r2SCAN gives a Cd_Ti center in titanium (P6_3/mmc, no. 194) a local magnetic moment on Cd of 0 Bohr magnetons and a nearest Cd–Ti separation of 2.91 Å.